| formula | system | theory | remark | result |
|---|---|---|---|---|
| breaking of the Ge-O bond in a cluster model of GeO, Ge(OH)-OGeOH, on reaction with OH⁻ in the aqueous phase | 3 additional explicit water molecules, 1 M etchant, associative mechanism | ωB97M-V/C-PCM//B3LYP-D4 | this method missed its lab check; the change with temperature is unreliable | log10 of the reaction rate per bond in 1/s from the Eyring equation at 80 °C with 1 M etchant 1.5 |
| Si(OH)F₂-CH₂SiH₃ (SiC or SiCO model cluster), Si-C bond cleavage by two HF in water | associative mechanism, 3 additional explicit waters, preformed etchant complex at 1 mol/L | ωB97M-V/C-PCM//B3LYP-D4 | this method missed its lab check; the change with temperature is unreliable; B3LYP-D4 and ωB97M-V disagree, so the saddle may be misplaced | log₁₀(k_TST/s⁻¹) per bond (80 °C, [preassociated etchant] = 1 M) -9.8 |
| the aqueous cleavage of the Si-O bond of SiF3-OSiH3 (a cluster model of SiO2) by F⁻ | no further explicit waters, etchant at 1 mol/L, associative path | PBE0-D3(BJ)/SMD//B3LYP-D4 | this method missed its lab check; the change with temperature is unreliable; rough, as its top isn't a saddle; with so few waters the barrier may be far off | log10 of the reaction rate per bond in 1/s from the Eyring equation at 80 °C with 1 M etchant -8.6 |
| water-induced Si–O bond scission in aqueous SiF₃-OSi(OH)₃ (a molecular model of SiO₂) | +6 explicit H2O, pure H2O, associative | LC-ωPBE-D3(BJ)/SMD//B3LYP-D4 | this method missed its lab check; the change with temperature is unreliable | common logarithm of the transition-state theory (TST) rate per bond per second in pure water at 80 °C 8.4; common logarithm of the transition-state theory (TST) rate per bond per second in pure water at 160 °C 7.3 |
| aqueous SnF₃-OSn(OH)₃ + HF + H₃O⁺ reaction (Sn–O cleavage, SnO₂ cluster model) | route starting with metal binding of the new group, in 1 M pre-associated etchant with 3 extra explicit solvent waters | LC-ωPBE-D3(BJ)/SMD//B3LYP-D4 | this method missed its lab check; the change with temperature is unreliable; the metal has fewer neighbors than in many solids, so may react far more easily than its film; the metal may hold too few waters; ωB97M-V's barriers on metals are below measured ones; forms with a further bridge, which can be much lower, were left out | log₁₀(k_TST/s⁻¹) per bond (80 °C, [preassociated etchant] = 1 M) 2.9 |
| wet-chemical oxidation of the Ge-H bond in GeH(GeH₃)₂-H (cluster model for Ge) with an aqueous Cl₂ solution | one-step oxidation, [etchant] = 1 M, 3 extra explicit H2O | LC-ωPBE-D3(BJ)/SMD//B3LYP-D4 | this method missed its lab check; the change with temperature is unreliable; rough, as its top isn't a saddle; ωB97M-V's barriers for Ge and SiGe are far above those from measured etch rates | log10 of the reaction rate per bond in 1/s from the Eyring equation at 80 °C with 1 M etchant 8.8 |
| HF-induced Si-Si cleavage of the SiGe model cluster Si(OH)₃-Si(SiH₃)₂GeH₃ in water | 3 additional explicit water molecules, 1 M etchant, associative mechanism | LC-ωPBE-D3(BJ)/SMD//B3LYP-D4 | this method missed its lab check; the change with temperature is unreliable | log10 of the reaction rate per bond in 1/s from the Eyring equation at 80 °C with 1 M etchant 1.0 |
| aqueous cleavage of the Si-O bond of Si(OH)2-O in the ring Si(OH)2O(SiH2O)4 (a cluster model of SiO2) by HO2⁻ (keeping its O-O bond) | 3 additional explicit water molecules, 1 M etchant, associative mechanism | PBE0-D3(BJ)/SMD//B3LYP-D4 | this method missed its lab check; the change with temperature is unreliable | log10 of the reaction rate per bond in 1/s from the Eyring equation at 80 °C with 1 M etchant 3.9 |